Computed values

Na9NTe3 (space group Pm-3m) by PBEsol+D3(BJ) (remark: doubtful) => hole conductivity effective mass (directional harmonic mean) 1.409 m_e
CsNaBi2Ti4O12 (space group Amm2), (001) in-plane biaxial strain of -1.5% by r2SCAN (remark: doubtful) => hole conductivity effective mass (directional harmonic mean) 1.473 m_e